Compound & Functional & Remark & d(Mo–N) at the transition state for the bond being cleaved [angstrom] & Magnitude of the TS imaginary frequency with the slab atoms held fixed [cm-1] & Q$_{ads}$^TS (Bader, net) [e] & Zero-point vibrational energy correction to the forward reaction barrier [eV] \\
\hline
elementary step Mo(NH)Br$_{3}$* → MoBr$_{3}$* + NH* on the Mo/N termination of β-Mo$_{2}$N(001) & rev-vdW-DF2 & a reactant or product has no intact minimum & 2.96 & 79 & -1.53 & -0.03 \\